Computed values

- gas-phase reaction Al(C2H5)2F → Al(C2H5)(CH2)F + CH3: PBE0-D3(BJ) (remark: not checked against measurements) ΔHr(T = 298 K) 338.7 kJ/mol, ΔrS(298 K, 1 bar) 162 J/(mol K)
- gas-phase reaction Ag(NEtMe) → Ag(NHMe) + C2H4: PBE0-D3(BJ) (remark: not checked against measurements) 298 K reaction enthalpy 98.1 kJ/mol, entropy change of the reaction at 298 K and 1 bar 162 J/(mol K)
- gas-phase reaction RuCp2 + SiF(OSiH3)3 → RuCpF + Si(OSiH3)3(cyclo[CHCHCHCHCH]), second reactant: a molecular model of a fluoride; surface modeled: silica: r2SCAN-D4//ωB97X-D3(BJ) (remark: not checked against measurements) ΔHr(T = 298 K) 363.9 kJ/mol
- gas-phase reaction CH3CHCHN(CH3)CH3 → CH3CHCHNCH3 + CH3: RPBE//PBE0-D3(BJ) ΔHr(T = 298 K) 225.1 kJ/mol